First-principles data

r2SCAN+rVV10 predicts that Al(111) on top of FeB-type ZrSi(210) has a work of interfacial separation per unit area of 2.32 J m⁻², a work of adhesion (capped at twice the metal surface energy) of 2.06 J m⁻², a contact angle θ of 0 ° and an interlayer distance at the interface of 2.02 Å. r2SCAN+rVV10 gives P42/mnm MgTa2O6(101) on R-3c AlF3(01-12) an interface separation energy of 2.00 J m⁻², a d_min (film–substrate) of 1.82 Å and an interface dipole potential step ΔV of -2.11 eV. r2SCAN+rVV10 predicts that L12-ordered CuAu₃(111) with a hexagonal Pr(0001) overlayer has an interface separation energy of 2.95 J m⁻², a d_min (film–substrate) of 2.79 Å and an interfacial contact potential of -1.78 eV. r2SCAN+rVV10 predicts that Ir(001) on BN(0001) (layered boron nitride structure) (remark: this method failed its lab check) has a work of interfacial separation per unit area of 0.55 J m⁻², a work of adhesion (capped at twice the metal surface energy) of 0.55 J m⁻² and a contact angle θ of 148 °. r2SCAN+rVV10 gives Sn(100) on MgSiN2(100) (β-NaFeO2 structure) (remark: this method failed its lab check) a work of interfacial separation per unit area of 1.21 J m⁻², a work of adhesion (capped at twice the metal surface energy) of 1.19 J m⁻² and a contact angle θ of 0 °. r2SCAN+rVV10 gives 3C-Ag(100) with a P-Ti₃AlC(100) overlayer an interface separation energy of 2.88 J m⁻², a d_min (film–substrate) of 2.83 Å and an interfacial contact potential of -0.38 eV. r2SCAN+rVV10 predicts that 4H-CdBr₂(0001) [4H polytype] with a trigonal HfS₂(0001) overlayer has an interface separation energy of 0.22 J m⁻², a d_min (film–substrate) of 3.54 Å and an interface dipole potential step ΔV of 0.09 eV. r2SCAN+rVV10 gives orthorhombic SnWO₄(010) with an orthorhombic PdF₄(100) overlayer an interface separation energy of 2.05 J m⁻², a d_min (film–substrate) of 1.91 Å and an interface dipole potential step ΔV of 5.44 eV. r2SCAN+rVV10 predicts that hexagonal SrCuAs(10-10) with a Cu3Au-type HfIr₃(100) overlayer (remark: this method failed a lab check: work of separation) has an interface separation energy of 2.35 J m⁻². r2SCAN+rVV10 gives trigonal Ti₆O(10-10) with an orthorhombic FeAl₆(111) overlayer an interface separation energy of 3.68 J m⁻², a d_min (film–substrate) of 2.38 Å and an interfacial contact potential of 1.11 eV. r2SCAN+rVV10 gives tetragonal KInTe₂(211) with a tetragonal TiSb₂(112) overlayer (remark: this method failed a lab check: work of separation) an interface separation energy of 0.63 J m⁻². r2SCAN+rVV10 gives tetragonal BaTiO₃(100) with a t-ZrO₂(001) overlayer an interface separation energy of 1.45 J m⁻², a d_min (film–substrate) of 1.92 Å and an interface dipole potential step ΔV of 0.50 eV. r2SCAN+rVV10 predicts that tetragonal ZnGeAs₂(100) with a cubic Si(100) overlayer, coincidence cell 2 has an interface separation work (W_sep) of 1.55 J m⁻², a closest approach of atoms across the junction of 2.39 Å and an interfacial dipole shift of -0.37 eV. r2SCAN+rVV10 predicts that tetragonal TiAl(001) with a tetragonal WB(001) overlayer has an interface separation energy of 5.73 J m⁻², a d_min (film–substrate) of 2.14 Å and an interfacial contact potential of -0.06 eV. r2SCAN+rVV10 gives orthorhombic MgB₄(100) with a tetragonal FeGa₃(111) overlayer an interface separation energy of 1.81 J m⁻² and a d_min (film–substrate) of 2.05 Å. r2SCAN+rVV10 gives orthorhombic CdP₂(010) with an orthorhombic CrSBr(001) overlayer an interface separation energy of 0.32 J m⁻², a d_min (film–substrate) of 2.73 Å and an interface dipole potential step ΔV of 1.38 eV.